Computed values

At the r²SCAN+rVV10 level, Zr(CO₃)₂ (P4₂/nmc) shows a ΔHf of -2.08 eV atom⁻¹.